Calculated properties

r2SCAN gives orthorhombic MnPd$_2$O$_6$ [Pnnm] an enthalpy of formation of -0.95 eV atom⁻¹.
r2SCAN+rVV10 gives triclinic C$_{14}$H$_{15}$IO$_4$S [P-1] an enthalpy of formation of -0.22 eV atom⁻¹.
r2SCAN+rVV10 gives trigonal Ca$_3$Mg$_2$Cu$_2$Sb$_4$ [P-3m1] an enthalpy of formation of -0.81 eV atom⁻¹.
r2SCAN predicts that K2CdF4 [Pbam] has an enthalpy of formation of -2.77 eV atom⁻¹.
r2SCAN gives tetragonal V$_3$CoNi$_4$ [I4/mmm] an enthalpy of formation of -0.16 eV atom⁻¹.
r2SCAN+rVV10 predicts that trigonal TbTmGeI$_2$ [P3m1] has an enthalpy of formation of -1.42 eV atom⁻¹.
r2SCAN gives orthorhombic Ba$_2$CaMnN$_4$ [Pbca] an enthalpy of formation of -0.92 eV atom⁻¹.
r2SCAN gives tetragonal ZrTiO$_4$ [I4$_1$/a] an enthalpy of formation of -3.52 eV atom⁻¹. Experiment gives ZrTiO4 (Pbcn) a formation enthalpy of -2024.1 kJ/mol (298 K).
r2SCAN+rVV10 predicts that C7H9CuNO7P2 [P-1] has an enthalpy of formation of -0.75 eV atom⁻¹.
r2SCAN+U predicts that ZnMoF5 [C2/c] has an enthalpy of formation of -2.65 eV atom⁻¹.
r2SCAN predicts that hexagonal Mg$_3$Ir$_2$CuIn$_3$ [P-62m] has an enthalpy of formation of -0.25 eV atom⁻¹.
r2SCAN+rVV10 gives tetragonal BaHgBr$_4$ [I4$_1$/a] an enthalpy of formation of -1.51 eV atom⁻¹.
r2SCAN predicts that monoclinic Cd$_2$UO$_5$ [C2/c] has an enthalpy of formation of -2.29 eV atom⁻¹.
r2SCAN+rVV10 gives phosphammite ((NH$_4$)$_2$HPO$_4$) an enthalpy of formation of -1.10 eV atom⁻¹. Experimentally, it has a formation enthalpy of -1566.9 kJ/mol, or -1.015 eV/atom (single crystal, 298.15 K, relative to white phosphorus).
r2SCAN gives monoclinic Cu$_7$Ag [C2/m] an enthalpy of formation of 0.06 eV atom⁻¹.
r2SCAN gives LaMnNiP2 [I-4m2] an enthalpy of formation of -1.04 eV atom⁻¹.
r2SCAN predicts that orthorhombic Nb$_2$IrB$_2$ [Immm] has an enthalpy of formation of -0.76 eV atom⁻¹.
r2SCAN predicts that orthorhombic Ni$_3$Sb$_2$ [Ibam] has an enthalpy of formation of -0.12 eV atom⁻¹.
r2SCAN+rVV10 gives orthorhombic Ba$_2$AuAs$_3$ [Fmmm] an enthalpy of formation of -0.96 eV atom⁻¹.
r2SCAN+rVV10 gives orthorhombic Fr$_4$AuBr$_3$ [Cmmm] an enthalpy of formation of -1.49 eV atom⁻¹.
r2SCAN gives Na4U3MoN8 [R-3m] an enthalpy of formation of -1.03 eV atom⁻¹.
r2SCAN+rVV10 gives rhombohedral Ag$_2$TcBr$_6$ [R-3] an enthalpy of formation of -0.52 eV atom⁻¹.
r2SCAN gives tetragonal IrAu$_3$Zn$_4$ [P4/mmm] an enthalpy of formation of -0.23 eV atom⁻¹.
r2SCAN gives tetragonal ScMg$_2$Sn [P4/mmm] an enthalpy of formation of -0.40 eV atom⁻¹.